SrAuSi (P-6m2) was studied in rev-vdW-DF2, where its average volume per atom equals 24 Å³/atom. Within vdW-DF, MgGaInSe2Te2 (C2) is found to have an average volume per atom of 34 Å³/atom.